First-principles data

With rev-vdW-DF2, we obtain for CH3OH* → CH3* + OH* on C2H5-precovered Ru(0001) (5.9 C2H5/nm²) (1.02 nm² cell) (remark: the program warned about an electronic state; a lower path, on which other bonds change too, may exist) a C-O distance in the transition state (breaking bond) of 2.11 Å, a magnitude of the transition state's imaginary frequency (rigid slab) of 441 cm-1, a net Bader charge on the adsorbate in the transition state of -0.37 e and a zero-point correction to the forward barrier of -0.14 eV. With r2SCAN-D4/SMD//B3LYP-D4, we obtain for Si–O bond rupture in Si(OH)3-OH on reaction with H3PO4 in aqueous medium (2 further explicit waters, etchant at 1 mol/L, associative path) (remark: this method missed its lab check) a Gibbs energy of the product complex relative to the separated reactants (25 °C) of 1.7 kJ/mol. With r2SCAN meta-GGA, we obtain for an O atom (neighbours Ga at 1.85 Å (which has 3 O), Zn at 1.90 Å (4 O), In at 2.05 Å (5 O); 3.2 Å from the defect) at an O vacancy holding one H (charge 0; as H on metal; the missing O was bonded to 2 Ga and 1 Zn; nearest metals Zn at 1.7 Å, Ga at 1.9 Å, Ga at 1.9 Å, Ga at 3.1 Å and Zn at 3.3 Å) in amorphous mixed oxide of indium, gallium and zinc in the atomic proportions 1:2:1 (remark: a learned potential made the glass; it may ionize in a larger cell; this form is never the stable one in HSE06) a net s spin on the atom (in its PAW sphere) of 0.010 electrons and a net p spin on the atom (in its PAW sphere) of 0.051 electrons. Calculations on the reaction Si-H + H2 → Si-H + H2 of one molecule with one Si-H bond in a-SiCN:H (21 at.% H, Si46N32C26H28) (at one 1.46 Å bond picked as typical, with the attacked Si bonded to 1 H and 3 N, and the leaving H to 1 Si) with transition-state theory on r2SCAN+rVV10 (remark: not checked against measurements; the glass is a bond-switching model; other bonds change too; this glass's gap and easiest reactions may be those of defects; may be several orders of magnitude too high; no tunnelling or back reaction) yield a log10 of the rate constant in s⁻¹ (once the molecule is beside the bond, 25 °C) of -27.2 and a log10 of the rate per bond in s⁻¹ (in equilibrium with the gas at 1 bar, 25 °C) of -35.5.